binary-encounter-Bethe (BEB) theory on G0W0 levels//ωB97X-D3(BJ) gives gaseous SiOClBr (name: bromochlorooxosilicon) (remark: not checked against measurements) an electron-impact ionization rate coefficient (Maxwellian electrons, kT = 2 eV) of 1.7e-16 m³/s, an electron-impact ionization rate coefficient (Maxwellian electrons, kT = 3 eV) of 1.7e-15 m³/s, an electron-impact ionization rate coefficient (Maxwellian electrons, kT = 5 eV) of 1.3e-14 m³/s and an electron-impact ionization rate coefficient (Maxwellian electrons, kT = 10 eV) of 7.5e-14 m³/s.
r2SCAN molecular dynamics gives the recoil ejection of SiF3 from the surface of (2×1)-reconstructed Si(100) surface with one H per dimer atom, to which 5.1 HF per nm² are then added (single trajectory, recoil energy 5.412 eV, whole SiF3 group kicked along the outward surface normal, 1 Si–Si bond to the surface, group's Si atom 1.48 Å below the topmost atom, 1.18 nm² cell, 0 K) a rise of the SiF3 (at 14.8 fs) of 0.51 Å, a rise of the SiF3 (at 31.3 fs) of 1.03 Å, a rise of the SiF3 (at 49.3 fs) of 1.52 Å, a rise of the SiF3 (at 71.8 fs) of 2.03 Å, a rise of the SiF3 (at 100.3 fs) of 2.50 Å and a rise of the SiF3 (at 164.8 fs) of 3.01 Å.
r2SCAN ΔSCF gives a pair made of a beryllium-for-gallium substitution and an oxygen-for-arsenic substitution in zinc-blende GaAs (charge 0, atom: O with 3 Ga at 2.01 Å, part of the defect) (remark: such values missed their lab check; one k-point can split like atoms by about 0.3 eV) a core-level O 1s binding-energy shift (relative to O on As's site at charge +1) of -0.20 eV, an initial-state part of the O 1s shift (relative to O on As's site at charge +1) of -0.27 eV and a final-state (screening) part of the O 1s shift (relative to O on As's site at charge +1) of 0.07 eV.
HSE06 gives interstitial O near the interface of amorphous HfO2 on amorphous InGaZnO4 (1.6 Å into the amorphous InGaZnO4 from interface 1, bonded to 1 In + 1 O + 1 Zn at charge 0, bonded to 1 Hf + 1 In + 1 Zn at charge -2) (remark: one site in one model; this method missed its lab check) an isotropic O-17 hyperfine coupling of the atom with the most spin (charge state -1) of -52.4 MHz.
r2SCAN+rVV10 gives the reaction Si-O + CH3OH → Si-OCH3 + H-O of one molecule with one Si-O bond in porous organosilicate glass (SiCOH) with two methyl groups to three Si (modelled as Si27C18O45H54) (at one 1.64 Å bond picked for a low transition state, with the attacked Si bonded to 3 O and 1 C, and the leaving O to 2 Si at an angle of 128° to the bond, at the transition state) (remark: the glass is a bond-switching model) an imaginary wavenumber with the rest of the glass held still of 399 cm-1, a distance from the attacked Si to the leaving O of 2.05 Å, a distance from the attacked Si to the molecule's O of 1.79 Å, a distance from the molecule's O to the transferred H of 1.07 Å and a distance from the leaving O to the transferred H of 1.39 Å.
PBEsol ΔSCF on r2SCAN geometries gives a pair made of an aluminum-for-gallium substitution and a calcium-for-gallium substitution in beta-Ga2O3 (charge -1, on the Ga site with 6 O at 1.94 to 2.07 Å, atom: Al with 6 O at 1.82 to 2.00 Å, part of the defect) (remark: such values missed their lab check, which had only other elements) a core-level Al 2p binding-energy shift (relative to Al on Ga's site at charge 0) of -0.53 eV.
harmonic transition-state theory on rev-vdW-DF2 predicts that scission of SiH3CH3* into CH3* and SiH3* on Si-terminated TiSi2 (111) in the C54 structure, precovered with 8.8 Br atoms per nm² (cell cross-section 1.36 nm^2) (remark: this method missed its lab check on clean surfaces' barriers; the layer has a lower arrangement that the search missed; the surface itself rearranges; the search may have missed a lower arrangement of the layer; may include a further rebuilding of the surface; the layer is metastable; only an estimate, as no saddle converged) has a log10 of the reaction probability per collision from the gas (300 °C, if the layer doesn't block it) of -21.8.
RPBE//rev-vdW-DF2 gives the O-elimination step cyclo[C(CH3)CH(O)CHCHCH]* → (MeCp)* + O* on an Ir(100) slab (remark: not checked against measurements) a reaction energy (each species adsorbed separately) of -0.81 eV.
HSE06-D3(BJ)//r2SCAN+rVV10 gives the etch step SOCl2(g) → Cl (on 2 Zn) + SOCl (on 1 O and 1 Zn), with the surface's Zn-O formed, and Zn-O parted (SOCl2 breaking its S-Cl bond) on bare wurtzite ZnO(10-10) (1.34 nm² cell) (remark: not checked against measurements) an adsorption energy before reaction (negative if bound) of -0.77 eV.
HSE06 predicts that a lead-for-aluminum substitution in α-Al2O3 (lowest-energy structure taken separately for each charge) (remark: not checked against measurements) has a relaxation volume (charge -1, Fermi level at the valence band top) of 19.3 Å³, a relaxation volume (charge -1, Fermi level at the conduction band bottom) of 11.0 Å³, a slope of the formation energy with tensile biaxial strain in the (001) plane (charge -1, Fermi level at the valence band top) of -696 meV/% and a slope of the formation energy with tensile strain under uniaxial stress along [100] (charge -1, Fermi level at the valence band top) of -244 meV/%.
r2SCAN ΔSCF on r2SCAN+rVV10 geometries predicts that a surface Ru atom (bonded to O and 9 Ru, and to Cl of the adsorbate; 1.1 Å below the adsorbate-free surface's top heavy atom; one of 2 alike) beside intact adsorbed NbCl5 on (0001) face of ruthenium with 25% of its hcp hollows filled by oxygen in a 2×2 superstructure (0.99 nm⁻² coverage) (remark: its lab check passed, but had no case like this) has a core-level Ru 3d5/2 binding energy (from the Fermi level, calibrated to one measured line) of 280.14 eV, a core-level Ru 3d5/2 binding-energy shift (relative to the substrate's own line) of 0.14 eV, an initial-state part of the Ru 3d5/2 shift (relative to the substrate's own line) of 0.20 eV and a final-state (screening) part of the Ru 3d5/2 shift (relative to the substrate's own line) of -0.06 eV.
HSE06 predicts that a pair made of a nitrogen-for-oxygen substitution and a hydrogen interstitial in hexagonal La2O3 (P-3m1, no. 164) (charge +1, spin 1/2, on the O site with 6 La at a mean 2.73 Å, about C1 symmetry, nucleus: N with 1 H at 1.03 Å and 6 La at 2.78 to 2.92 Å, part of the defect and with the most spin) (remark: this charge is never the stable one) has a net p spin on the atom (in its PAW sphere) of 0.524 electrons.
r2SCAN molecular dynamics predicts that the recoil ejection of H from the surface of AlN(0001) with NH2 on three in four of the top Al atoms and NH3 on the rest (T = 0 K, cell area A = 1.00 nm², E_recoil = 5.737 eV, outward and ⊥ surface, outermost H bound to 1 surface N, single trajectory) has a rise of the H (at 1.71 fs) of 0.53 Å, a rise of the H (at 3.93 fs) of 1.04 Å, a rise of the H (at 7.95 fs) of 1.55 Å, a rise of the H (at 14.23 fs) of 2.05 Å, a rise of the H (at 21.11 fs) of 2.54 Å and a rise of the H (at 28.25 fs) of 3.01 Å.
PBEsol ΔSCF on r2SCAN+rVV10 geometries gives a C atom (in C2H5Zn; bonded to 2 H, C and Zn) of the adsorbed product of the step ZnEt2 → ZnEt* + Et* on bare Co(0001) slab (1.19 nm⁻² coverage) (remark: its lab check passed, but had no case like this; the product may have lower forms; the hole is probably overscreened in this small cell) a core-level C 1s binding energy (from the Fermi level, calibrated to one measured line) of 283.40 eV.
harmonic transition-state theory on RPBE//rev-vdW-DF2 gives dissociation of adsorbed P(CH3)2 into adsorbed PCH3 and CH3 on Al/Cu-terminated η2-CuAl(001) (axis setting b < c < a) a log10 of the forward rate constant in s⁻¹ (200 °C) of -5.9, a log10 of the forward rate constant in s⁻¹ (300 °C) of -2.5, a log10 of the forward rate constant in s⁻¹ (400 °C) of -0.2 and a log10 of the backward rate constant in s⁻¹ (300 °C, per site at unit coverages) of -5.8.
PBEsol on r2SCAN geometries predicts that K in solid solution in TiAl3 (I4/mmm, no. 139) (Δμ_i ≤ 0 and vacancy E_f ≥ 0 as the only bounds on the rich limits, no limits from other compounds) (remark: the same calculation in r2SCAN missed its lab check) has an equilibrium activation energy of diffusion by Al vacancies, from its most stable site (Ti-rich) of 2.80 eV and an equilibrium activation energy of diffusion by Al vacancies, from its most stable site (Al-rich) of 4.61 eV.
r2SCAN molecular dynamics predicts that a primary As recoil in AlAs (F-43m, no. 216) (4-fold coordinated by Al, 144 atoms in the cell, 0 K, knock-on direction ≈3° from [-1-1-1] and 3° from an outward bond vector, Al atom 2.5 Å ahead and 0.1 Å off that line, one run with recoil energy 11.9 eV) has a potential energy over the perfect crystal's (at 61.25 fs) of 7.46 eV, a potential energy over the perfect crystal's (at 92.46 fs) of 8.75 eV, a potential energy over the perfect crystal's (at 136.29 fs) of 8.72 eV, a potential energy over the perfect crystal's (at 204.46 fs) of 8.01 eV, a potential energy over the perfect crystal's (at 301.86 fs) of 8.85 eV and a potential energy over the perfect crystal's (at 452.82 fs) of 7.37 eV.
r2SCAN ΔSCF predicts that a Ti atom (bonded to 5 N at 2.04 to 2.33 Å, 1 O at 2.12 Å and 1 Cl at 2.48 Å; bonded to the added Cl; in the electrode's outer plane) at interstitial Cl (2.3 Å into the monoclinic ZrO2(010) from the electrode's outer plane) in a stack of monoclinic ZrO2(010) between TiN(001) electrodes with 5.5 more O per nm² (remark: atoms' shifts narrowly missed their lab check; one small model of the interface) has a core-level Ti 2p binding-energy shift (relative to the same atom without the defect) of -0.02 eV.
ωB97M-V/SMD//B3LYP-D4 gives the second intermediate in the aqueous cleavage of the Sn-O bond of Sn(CH3)(OH)2-OSn(OH)2CH3 (a cluster model of a tin-oxo resist) by oxalic acid (3 further explicit waters, etchant at 1 mol/L, a path on which the metal first binds the new group; at this point: with the bond whole and a new group other than water on the metal) a Sn-O Wiberg bond order (bond to the leaving group) of 0.39 and an intrinsic atomic orbital charge on the leaving O of -0.83 e.
PBEsol ΔSCF on r2SCAN+rVV10 geometries predicts that a Ga atom (bonded to 3 C, and to O of the surface) of intact adsorbed GaMe3 on hydroxylated α-quartz SiO2(10-10) with 7.6 vicinal silanol groups per nm² (0.76 nm⁻² coverage) (remark: its lab check passed, but had no case like this; its calibration, in a metal, may not carry over) has a core-level Ga 2p3/2 binding energy (from the vacuum level of the adsorbate-free surface, calibrated to one measured line) of 1121.90 eV.
HISS predicts that Ca on Hf's site next to interstitial F in monoclinic HfO2 (P21/c) (net spin 1 μB at charge -2 and 0 μB at charge -3, in a metastable form at charge -3) (remark: one charge is never the lowest (negative U); the host also self-traps holes; such barriers missed their lab check, and real ones can be far lower) has a Marcus capture barrier (hole capture at charge -3) of 0.17 eV.
HSE06 on r2SCAN geometries gives an In atom (neighbours O at 2.07, 2.11, 2.19 and 2.26 Å; H at 1.80 and 2.44 Å; nearest metal Zn at 3.07 Å; 1.8 Å from the defect) at an O vacancy holding two H (charge 0; as two H on metals; the missing O was bonded to 1 In, 1 Ga and 2 Zn; nearest metals In at 2.1 Å, Zn at 2.1 Å, Zn at 2.1 Å, Ga at 2.5 Å and Zn at 3.4 Å) in amorphous In-Ga-Zn oxide (In:Ga:Zn = 1:1:2) (remark: such values missed their lab check, which had only other elements; a learned potential made the glass) a quadrupole coupling C_Q of ¹¹⁵In of -252 MHz and a field-gradient asymmetry η of 0.27.
PBEsol on rescaled r2SCAN geometries predicts that the V_Ta–B complex in TaN (P-62m, no. 189) (lowest in energy of the symmetry-distinct Ta sites, B–N coordination number 2) (remark: not checked against measurements; includes the vacancy's move to another kind of site) has a binding energy of interstitial B to the vacancy (positive if they attract, without zero-point energy) of 2.66 eV and a binding energy of interstitial B to the vacancy (positive if they attract, with zero-point energy from r2SCAN) of 2.68 eV.
ωB97M-V//r2SCAN+rVV10 predicts that acetic acid adsorbed on bare Ge(111), with adatoms and rest atoms (2×2) (coverage 0.60 per nm², reacted: 1 of its O on 1 Ge, 1 of its C on 1 Ge, inserted into a surface bond, and in the surface 1 Ge-Ge bond opened) (remark: the same calculation in r2SCAN+rVV10 missed its lab check; other products may be lower) has a reactive adsorption energy from the gas (negative if exothermic) of -0.68 eV.
RPBE gives F at the Ru(0001)/β-Si3N4(0001) coincidence interface (1 solute per 1.58 nm², 25:3 surface unit cell match, twist angle 30°, Si3N4 strain 2.6% and 2.6%) (remark: not checked against measurements; an idealized interface, with no sites tried inside the Si3N4) a segregation energy from a substitutional site in bulk Ru (negative if bound) (most stable site) of -4.03 eV.
LAK with a full core hole on r2SCAN geometries predicts that an O atom (neighbours Ga at 1.77 Å (which has 3 O), Zn at 1.98 Å (4 O), Zn at 2.04 Å (4 O); 3.35 Å from the defect) at an O vacancy (charge +2; the missing O was bonded to 1 Ga and 2 Zn; nearest metals Zn at 1.7 Å, Ga at 2.6 Å, Zn at 3.1 Å, Zn at 3.2 Å and Ga at 3.3 Å) in amorphous Ga-Zn oxide (Ga:Zn = 1:2) (remark: such values missed their lab check; a learned potential made the glass) has a shift of the onset of the O K-edge absorption (relative to the same atom without the defect) of -1.32 eV and a shift of the centroid of the O K-edge absorption (relative to the same atom without the defect) of -0.30 eV.
optB86b-vdW on r2SCAN geometries gives indium diffusing by the vacancy mechanism in HfN (Fm-3m, no. 225) (substitutional on the N site, paired with V_N) (remark: not checked against measurements) a solute-vacancy binding energy (positive if they attract) of 0.32 eV.
binary-encounter-Bethe (BEB) theory on G0W0 levels//ωB97X-D3(BJ) predicts that gaseous Mo(NtBu)Cl (name: (tert-butylimido)chloromolybdenum) (remark: not checked against measurements) has a total electron-impact ionization cross section at 70 eV of 22.9 Å², a total electron-impact ionization cross section at 100 eV of 22.1 Å², a total electron-impact ionization cross section at 200 eV of 17.4 Å², a total electron-impact ionization cross section at 500 eV of 10.1 Å² and a total electron-impact ionization cross section at 1000 eV of 6.11 Å².
r2SCAN+rVV10 predicts that the short-circuited TaN(111)/Pca2_1-Hf0.5Zr0.5O2(001)/TaN(111) heterostructure with each electrode terminated by its Ta plane (8 cation planes thick, ordered alloy, rock-salt TaN strained to fit the film, abrupt single-domain model, polarization counted from cubic fluorite, with 1/2 O removed and 1/2 N added for each outermost cation at its top interface, polarized toward the top interface, at the interface that the polarization points away from) (remark: not checked against measurements; an electrode reconstructed) has an areal density of contacts from the film's O to the electrode's Ta of 22.7 per nm², a shortest length of contacts from the film's O to the electrode's Ta of 2.12 Å, a mean length of contacts from the film's O to the electrode's Ta of 2.18 Å, an areal density of contacts from the film's Zr to the electrode's Ta of 13.9 per nm², a shortest length of contacts from the film's Zr to the electrode's Ta of 2.88 Å and a mean length of contacts from the film's Zr to the electrode's Ta of 3.43 Å.
rev-vdW-DF2//r2SCAN+rVV10 predicts that the reaction O-H* + InMe2(dmp) → O-InMe(dmp)* + CH4 (first ligand exchange; dmp = 3-dimethylaminopropyl) on hydroxylated cubic bixbyite In2O3(111) with 3.4 bridging OH groups per nm² (periodic surface cell, 1.78 nm²) (remark: not checked against measurements) has a reaction energy (from the separated reactants to the separated products) of -1.54 eV, a reaction energy (from the separated reactants to the separated products, at the best site found) of -1.82 eV, a reaction energy (from the separated reactants to the adsorbed products, before desorption) of -1.74 eV and a desorption energy of the gaseous product of 0.20 eV.
r²SCAN predicts that an O atom (bonded to 2 In, 1 Ga and 1 Zn; 3.08 Å from the defect) at an O vacancy holding one H (charge -1; as H on metal; the missing O was bonded to 2 In and 1 Ga; nearest metals In at 1.9 Å, Ga at 1.9 Å, In at 2.4 Å, Zn at 2.6 Å and Zn at 3.3 Å) in non-crystalline In–Ga–Zn oxide with [In]:[Ga]:[Zn] = 2:1:3 (remark: not checked against measurements; a learned potential made the glass; it may ionize in a larger cell; metals trap two of the electrons, and in HSE06 such forms are almost never as stable as charge +1; without the cell's charged background, about 0.2 eV higher per unit of positive charge; with the core hole its sign may differ) has an initial-state O 1s binding-energy shift (relative to its element's mean in the defect-free film) of -0.45 eV and an initial-state O 1s binding-energy shift (relative to the same atom without the defect) of 0.06 eV.
r²SCAN gives an O atom (bonded to 2 In, 1 Ga and 1 Zn; to 1 In, 1 Ga and 1 Zn without the defect; 3.84 Å from the defect) at an O vacancy (charge 0; the missing O was bonded to 1 In, 1 Ga and 1 Zn; nearest metals In at 1.8 Å, Ga at 2.5 Å, Zn at 2.6 Å, Zn at 2.7 Å and In at 3.3 Å) in non-crystalline In–Ga–Zn oxide with [In]:[Ga]:[Zn] = 3:2:1 (remark: not checked against measurements; a learned potential made the glass; it may ionize in a larger cell; with the core hole its sign may differ) an initial-state O 1s binding-energy shift (relative to its element's mean in the defect-free film) of -0.03 eV and an initial-state O 1s binding-energy shift (relative to the same atom without the defect) of 0.11 eV.